Crystal & Case & Theory & Remark & Result \\
\hline
Al substituting for Ti at the (113) twin boundary in C54 TiSi2 & substituting on the most compressed Ti site, one solute atom per 0.72 nm², with a the shortest axis and c the longest & r2SCAN & not checked against measurements & impurity segregation energy with respect to a substitutional lattice site in bulk TiSi2 (negative if bound) -0.19 eV \\
amorphous In-Ga-Zn oxide (In:Ga:Zn = 3:1:2) & O atom (neighbours Ga at 1.82 Å (which has 4 O), In at 2.11 Å (5 O), Zn at 2.18 Å (4 O), In at 2.22 Å (6 O); 1.58 Å from the defect) at an O vacancy (charge +2; the missing O was bonded to 1 In, 2 Ga and 1 Zn; nearest metals Zn at 2.0 Å, In at 2.1 Å, Ga at 2.2 Å, Ga at 2.3 Å and In at 3.7 Å) & r2SCAN ΔSCF & not checked against measurements; a learned potential made the glass; includes a lasting rearrangement of the glass; without the cell's charged background, about 0.2 eV higher per unit of positive charge & ΔBE(O 1s) relative to the O mean in the defect-free film 0.68 eV \\
bare copper(111) & reaction [C2H5S]* + HfCp(NMe2)3 → NMe2* + [C2H5S]Hf(C5H5)(NMe2)2 (HfCp(NMe2)3 = (cyclopentadienyl)tris(dimethylamido)hafnium) at a full inhibitor layer of ethanethiol (bound by EtSH → C2H5S* + ½ H2; 6.1 per nm²), less one molecule per cell,, in-plane cell area 1.48 nm², pressure of the gas 10 Pa & transition-state theory on r2SCAN+rVV10 & not checked against measurements; from a constrained structure, not a true saddle; the separated products may be too high; with estimated vibrations & base-10 logarithm of the per-site net rate in s⁻¹ at 150 °C, assuming no competing reactions -24.2; base-10 logarithm of the per-site net rate in s⁻¹ at 250 °C, assuming no competing reactions -20.0; base-10 logarithm of the per-site net rate in s⁻¹ at 350 °C, assuming no competing reactions -17.2 \\
low-density amorphous InGaZnO4 (5.24 g/cm³) with an O vacancy & E_F = E_CBM, μ = ½E(O2) & HSE06 (relaxed in HSE06) & a learned potential made the glass; not checked against measurements & standard deviation over samples of the lowest formation energy among all sites, charge +2 0.30 eV; standard deviation over samples of the lowest formation energy among all sites, charge 0 0.20 eV \\
[In(HO2)3(H2O)3](aq) & octahedral, singlet, ligand bound by 3 O, protonated at O ×3; ligand, in any protonation state: peroxide & ωB97M-V/SMD//B3LYP-D4 with no outer waters & - & HOMO energy -9.270 eV; E_LUMO (possibly a diffuse state) 0.376 eV; solvation free energy (continuum model) -202.8 kJ/mol; dipole moment μ 10.91 D \\
amorphous indium gallium zinc oxide with an atomic ratio of In:Ga:Zn = 3:2:1 & In atom (neighbours O at 2.03, 2.05, 2.17, 2.21, 2.32 and 2.47 Å; nearest metal In at 3.07 Å; 4.85 Å from the defect) at an O vacancy holding two H (charge +1; as H2; the missing O was bonded to 2 In, 1 Ga and 1 Zn; nearest metals Ga at 2.0 Å, Zn at 2.6 Å, In at 2.8 Å, In at 3.1 Å and In at 3.6 Å) & r2SCAN & not checked against measurements; a learned potential made the glass; it may ionize in a larger cell; this method's Ga and In couplings were 30 to 70% too small in two measured radicals; the isotropic part lacks core polarization; this form is never the stable one in HSE06 & A_iso(¹¹⁵In) 203 MHz; principal value of A(¹¹⁵In) with the smallest magnitude 201 MHz; ¹¹⁵In A-tensor principal value (middle by absolute value) 201 MHz; ¹¹⁵In hyperfine coupling tensor principal component (largest in magnitude) 208 MHz \\
P63mc 4H-SiC with 2.08% Ga occupancy of the C sublattice (1.0×10²¹ cm⁻³) & ordered neutral h-site dopants, 4 Si neighbors, undoped-host lattice (r2SCAN), site sym. 3m, w/o SOC & TASK on r2SCAN geometries & not checked against measurements; another form is close in energy, and other methods may prefer it; the valence band edge is ill-defined & computed mean energy of the majority-spin Ga p level in the gap (above the valence band edge) 0.72 eV; computed bottom of the majority-spin Ga p level in the gap (above the valence band edge) 0.62 eV; computed top of the majority-spin Ga p level in the gap (above the valence band edge) 0.85 eV; filling fraction of the majority-spin Ga p impurity level within the gap 100 %; share on Ga of the majority-spin Ga p level in the gap 30 % \\
β-silicon nitride & Ta incorporated on the Si sublattice (Ta(Si)), M_tot = 0 μ_B at q = +1, M_tot = 1 μ_B at q = 0 & DD-r2SCAN & such barriers missed their lab check, and real ones can be far lower & Marcus activation energy for electron capture by the defect in charge state +1 2.21 eV \\
a-HfO2 surface after ligand exchange of 6.7 OH/nm² by Cl, starting from 6.7 OH/nm² & 1.20 nm² surface cell & RPBE//r2SCAN+rVV10 & a rebuilt layer, which a real surface needn't reach; one patch of a glass that a learned potential made & ΔV_vac relative to the unmodified surface, referenced to the bulk-like potential in the slab interior 2.18 eV \\
Ta(N(CH3)2)5(NH) adsorbed on N-terminated ε-TaN(10-11) & - & RPBE//rev-vdW-DF2 & the same calculation in rev-vdW-DF2 missed its lab check & formation energy w.r.t. Ta(s) + CH4(g) + NH3(g) + H2(g) 11.73 eV \\
amorphous indium gallium zinc oxide with an atomic ratio of In:Ga:Zn = 2:1:1 & O atom (neighbours Ga at 1.97 Å (which has 4 O), In at 2.19 Å (5 O), In at 2.24 Å (6 O), In at 2.34 Å (6 O)), pristine structure from quench run 2, 1 eV line broadening, absolute energy scale set by the measured peak of ZnO & r2SCAN with a full core hole & not checked against measurements; a learned potential made the glass & σ_peak (O K-edge absorption, 1st of 3 peaks) 1.04 Mb; σ_peak (O K-edge, 2nd of 3 peaks) 1.03 Mb; O K-edge XANES intensity at the top of peak 3 of 3 (as a cross section) 0.43 Mb \\
IrF6* on F-precovered Ir(111), 9.7 F nm⁻² & surface cell area 1.03 nm² & RPBE//rev-vdW-DF2 & the same calculation in rev-vdW-DF2 missed its lab check on clean surfaces & binding energy to the surface (negative if bound) -0.61 eV; change in E_ads with respect to the pristine surface (positive = less strongly bound) 0.60 eV \\